DFT results

Compound	Symmetry	Theory	Shear modulus G [GPa]	Young's modulus E [GPa]
hexagonal magnesium cadmium germanide (MgCdGe)	#189	r2SCAN	19	52